Within r²SCAN+U, Zr11VO24 (space group P1) is found to have a magnetization of 0.028 T.